## Y8CoIn3 (space group P63mc), neutral Y vacancy (site 4 of 4), 24-atom cell
r2SCAN results
maximum host-atom displacement Δr_max: 0.488 angstrom

## Ti3Al3Si2C4 (space group P-3m1, trigonal), Ti_Al^{0} center (6-fold site), 48-atom supercell
r2SCAN results
remark: doubtful: the cells may differ in a second way, such as a distortion that only some of them made, so their differences needn't come from the stated change
maximum host-atom displacement Δr_max: 0.166 angstrom